Calculated properties

crystal	symmetry	case	functional	atomic volume [A^3/atom]
IrRhO4	Cmmm	+2% (100) biaxial strain	PBE	11.1